With RPBE, we obtain for neutral fluorine in an interstitial position in rhombohedral Si2CGe [R3m] (28-atom supercell) a density of states within about 0.4 eV of the Fermi level of 0.178 states/eV per atom.
Calculations on tetragonal RhAl2 [P4/mmm] with PBEsol yield a density of states within about 0.4 eV of the Fermi level of 0.382 states/eV per atom.
Calculations on Sr substituting for Li in LiZnSb [Pmmn] (under +0.5% of biaxial strain in the (100) plane, 1 in 8) with vdW-DF-C09 yield a density of states within about 0.4 eV of the Fermi level of 0.118 states/eV per atom.
Calculations on a neutral tungsten vacancy (next to 2 Ge and 8 Si) in orthorhombic W3Ge2Si4 [Fmm2] (27-atom supercell) with vdW-DF yield a density of states within about 0.4 eV of the Fermi level of 0.192 states/eV per atom.
With r²SCAN+rVV10, we obtain for InGeSbTe4 [R3m] a density of states within about 0.4 eV of the Fermi level of 0.261 states/eV per atom.
Calculations on P substituting for O in alpha-SnO [P4/nmm] (1 in 16) with PBE+D3(BJ) yield a density of states within about 0.4 eV of the Fermi level of 0.120 states/eV per atom.
With PBEsol, we obtain for an antimony dopant on a selenium site (next to 3 V) in hexagonal TaVSe4 [P-6m2] (25% Sb doping, -0.8% biaxial strain in the (0001) plane) a density of states within about 0.4 eV of the Fermi level of 0.771 states/eV per atom, a spin polarisation near the Fermi level of 8.08 %, a net spin moment of the cell of 0.736 μB and a largest spin moment on one atom of 0.694 μB.
With r²SCAN+D3(BJ), we obtain for a germanium dopant on an antimony site (site 2 of 2) in trigonal In3PSb2 [P3m1] (Ge doping level: 25%) a density of states within about 0.4 eV of the Fermi level of 0.205 states/eV per atom.
In the lab, W (Im-3m) shows a shear modulus of 150 GPa, a Young's modulus of 411 GPa (fiber), a C11 of 501 GPa (cubic, single crystal, 293 K), a C12 of 198 GPa (cubic, single crystal, 293 K) and a C44 of 151.4 GPa (single crystal). With PBE, we obtain for W [Im-3m] a density of states within about 0.4 eV of the Fermi level of 0.484 states/eV per atom, a shear modulus (Hill average) of 148.1 GPa, a Young's modulus (Hill average) of 382.4 GPa, an elastic constant C11 of 513.5 GPa, an elastic constant C12 of 201.0 GPa and an elastic constant C44 of 142.8 GPa.
Calculations on an aluminum dopant on a silicon site (next to 2 Co and 2 Ni) in monoclinic Ni2Co3Si10 [C2/m] (Al doping level: 10%) with r²SCAN+rVV10 yield a density of states within about 0.4 eV of the Fermi level of 0.271 states/eV per atom.
With PBEsol, we obtain for cubic BiPtTe [P2_13] a density of states within about 0.4 eV of the Fermi level of 0.459 states/eV per atom.
Calculations on a neutral selenium-on-tantalum antisite in trigonal TaWS3Se [P3m1] (24-atom supercell) with PBE (remark: doubtful) yield a density of states within about 0.4 eV of the Fermi level of 0.204 states/eV per atom.
Calculations on trigonal AgSbI4 [P3m1] with PBE+D3 (remark: doubtful: the average over energy may be far from the value at the Fermi level itself, and can even change the other way) yield a density of states within about 0.4 eV of the Fermi level of 0.448 states/eV per atom.
Calculations on a tin dopant on an aluminum site (site 2 of 6) in orthorhombic Al6Cu3IrRu4 [Amm2] (Sn doping level: 16.7%) with r²SCAN+SOC yield a density of states within about 0.4 eV of the Fermi level of 0.490 states/eV per atom.
Calculations on a neutral silicon-on-tin antisite (next to 2 Si and 2 Sn) in triclinic Sn3Si5 [P1] (32-atom supercell) with PBE yield a density of states within about 0.4 eV of the Fermi level of 0.139 states/eV per atom.
Calculations on hexagonal NiMoP [P-62m] with r2SCAN yield a density of states within about 0.4 eV of the Fermi level of 0.613 states/eV per atom.